Calculated properties

According to CCSD(T)//ωB97X-D3(BJ), the ligand-exchange pathway from WH2(O)F2 + BH3 to WH3(O)F + BH2F in the gas phase (remark: not checked against measurements; its basis overbinds saddles with such heavy atoms, so the barrier is probably too low) has a TS enthalpy at 298 K relative to separated reactants (singlet pathway, step 2 of 2) of -95.4 kJ/mol.
At the r2SCAN meta-GGA level, a Ca-on-Ga substitution adjacent to a Be-on-Ga substitution (Ca_Ga–Be_Ga) in wurtzite GaN (charge-state-specific ground-state geometry) (remark: not checked against measurements) shows a lowest of the three principal elastic dipole components, charge -1, Fermi level pinned to the VBM (positive = lattice dilation) of 2.6 eV, a middle of the three eigenvalues of the elastic dipole P, charge state q = -1, Fermi level pinned at the VBM, P > 0 for expansion of 3.9 eV and a P_max(q = -1, E_F = E_VBM), largest eigenvalue of the elastic dipole tensor (positive = expansion) of 5.5 eV.
According to HSE06 on r2SCAN geometries, an O atom (bonded to 4 In; 3.92 Å from the defect) (the lower in coupling of 2 such) at two interstitial H from a split H2 (charge 0; as one H on metal and a hydroxyl; the metals nearest to either H are In at 1.8 Å, In at 2.6 Å, In at 2.6 Å, In at 2.6 Å and In at 2.7 Å) in amorphous 4:1:1 indium-gallium-zinc oxide (remark: such values missed their lab check; a learned potential made the glass) has an electric quadrupole coupling constant C_Q of the O-17 nucleus of 2.69 MHz.
According to rev-vdW-DF2, the reaction CoCp(CO)2* → CoCp(CO)* + CO* on Si-terminated CoSi2(111) precovered with 6.1 I per nm² (1.49 nm² surface supercell) (remark: this method missed its lab check on clean surfaces' barriers; the layer rearranges into a higher form than its reference, and a lower one may exist; the search may have missed a lower arrangement of the layer; it binds differently on the clean surface) has a transition-state energy relative to that on the clean surface, both referenced to the gas phase of 1.28 eV.
At the rev-vdW-DF2 level, Zr(NEtMe)4 adsorbed on W(110), with half a layer of O in threefold hollows (2×1) (coverage 0.59 per nm², intact) (remark: at best metastable, as a reacted form is lower in r2SCAN+rVV10) shows a closest bonding distance of adsorbate Zr to surface O of 2.31 Å.
At the DD-PBE0 on HSE06 geometries level, a Li-on-Al substitution adjacent to a C-on-N substitution (Li_Al–C_N) in w-AlN (charge 0, spin 1/2, about Cs symmetry, nucleus: Al with 3 N at 1.84 to 2.01 Å, 1 C at 1.90 Å and 2 Al at 2.53 Å, 1.9 Å from the atom with the most spin) (remark: this charge is never the stable one) shows a ²⁷Al C_Q of 17.6 MHz and a site spin magnetisation (Voronoi-cell integration) of 0.005 electrons.
At the G0W0@ωB97X-D3(BJ)//ωB97X-D3(BJ) level, gaseous AlH(tBu) (name: (tert-butyl)hydridoaluminium) (remark: not checked against measurements) shows an electron binding energy of occupied level 1, numbered downward from the highest with degenerate levels taken together of 7.4 eV, an electron binding energy of occupied level 2, numbered downward from the highest with degenerate levels taken together of 9.2 eV, an electron binding energy of occupied level 3, numbered downward from the highest with degenerate levels taken together of 9.7 eV, an electron binding energy of occupied level 4, numbered downward from the highest with degenerate levels taken together of 11.8 eV, an electron binding energy of occupied level 5, numbered downward from the highest with degenerate levels taken together of 12.3 eV and an electron binding energy of occupied level 6, numbered downward from the highest with degenerate levels taken together of 12.9 eV.
According to BEEF-vdW on rev-vdW-DF2 geometries, an ordered monolayer of the aminosilane C16H34F3NSi (O-H* + R-SiMe2(NMe2) → O-SiMe2R* + HNMe2, R = 12,12,12-trifluorododecyl) on OH-terminated α-Al2O3(0001) with a bridging OH density of 15.3 nm⁻² (remark: this kind of calculation missed its lab check) has a grafting density σ with minimum energy per molecule (σ = 2.04, 2.56 or 3.41) of 2.04 molecules/nm².
According to r2SCAN on HSE06 geometries, a vanadium-on-Si substitution adjacent to a P-on-C substitution in 4H-SiC (4H polytype, charge +1, spin 1/2, on the quasi-cubic site of C and the quasi-cubic site of Si, about Cs symmetry, nucleus: P with 3 Si at 2.17 Å and 1 V at 2.31 Å, part of the defect, 2.31 Å from the atom with the most spin) (remark: the isotropic part lacks core polarization) has an isotropic component of the phosphorus-31 hyperfine tensor of -67.8 MHz and a b(³¹P) (A∥ = a + 2b) of -1.71 MHz.
At the optB86b-vdW on r2SCAN geometries level, vacancy-mediated Mg diffusion in ZrC [Fm-3m] (replacing zirconium, with a zirconium-site vacancy as its partner) (remark: not checked against measurements) shows an E_b(solute–vacancy), with E_b > 0 for attraction of 2.08 eV.
At the LAK on r2SCAN geometries level, bulk AlAs (F-43m) in which 3.12% of the aluminum sites are occupied by cadmium (impurity density 6.8×10²⁰ cm⁻³) (non-SOC calculation, ordered array of neutral impurities, host at its undoped r2SCAN lattice constants) (remark: not checked against measurements) shows a distance of E_F below the VB edge of 0.114 eV and an energy difference between the conduction band edge and the Fermi level (E_c − E_F) of 2.171 eV.
According to BEEF-vdW on rev-vdW-DF2 geometries, an ordered monolayer of the silanetriol C10H7F17O3Si (O-H* + R-Si(OH)3 → O-Si(OH)2R* + H2O, R = 1H,1H,2H,2H-perfluorodecyl) on hydroxylated monoclinic ZrO2(-111) at a bridging-OH density of 4.5 nm⁻² (molecules packed at 2.25 per nm², 1 to a cell) (remark: this kind of calculation missed its lab check; such changes were mostly too negative; the silanes aren't cross-linked; protons moved, so the layer isn't quite the equation's product; includes a rearrangement of the surface) has a ΔΦ (vacuum level shift, no band bending) of 0.38 eV.
At the DD-PBE0 on HSE06 geometries level, an Y-on-La substitution adjacent to an Y-on-La substitution (Y_La–Y_La) in A-La2O3 (charge -1, spin 1/2, about C1 symmetry, nucleus: Y with 7 O at 2.23 to 2.78 Å, part of the defect, 7.2 Å from the atom with the most spin) (remark: the defect's images may have set the spin's place; the isotropic part lacks core polarization) shows an isotropic HFCC of ⁸⁹Y of 0.13 MHz and an anisotropic ⁸⁹Y hyperfine parameter b (A∥ = a + 2b) of 0.02 MHz.
According to rev-vdW-DF2, *HCOOH → *COOH + *H on Mo(321) predosed with fluorine to 10.8 atoms nm⁻² (1.11 nm² surface supercell) (remark: this method missed its lab check on clean surfaces' barriers) has a forward activation barrier from the adsorbed reactant of 0.64 eV and a transition-state energy relative to that on the clean surface, both referenced to the gas phase of 1.46 eV.
At the r2SCAN+rVV10 level, one NO molecule in amorphous SiO2 of ordinary density, built by bond switching (at one cell's bottleneck, in a ring of 7 Si and 7 O atoms, centred 2.3 Å from the nearest atom of the undisturbed glass, closest contact N to O 2.52 Å) (remark: not checked against measurements; the glass is a bond-switching model; the search can miss sites where the gas takes an electron or reacts) shows a bottleneck energy of the easiest permeation path through the glass, relative to the permeant in vacuum of 0.68 eV, a diffusion barrier (highest point on the lowest-barrier path through the glass, relative to the lowest-energy site) of 1.01 eV and a zero-point vibrational energy correction to the permeation barrier height of 0.06 eV.
At the PBEsol ΔSCF on r2SCAN+rVV10 geometries level, a surface Zn atom (bonded to 3 O, and to C of the adsorbate; 0.7 Å below the adsorbate-free surface's top heavy atom) beside intact adsorbed Pt(MeCp)Me3 on amorphous InGaZnO4 surface with OH at an areal density of 6.9 nm⁻² (θ = 0.86 nm⁻²) (remark: its lab check passed, but had no case like this; one small patch, and a learned potential made the glass; the surface is metastable, as it has a lower form; partly dissociated, with a bond stretched by over 18%; its calibration, in a metal, may not carry over; a bond of the surface opens) shows a binding energy E_b of the zinc 2p3/2 level with respect to the vacuum level of the surface without adsorbates (calibrated to one measured line) of 1026.25 eV.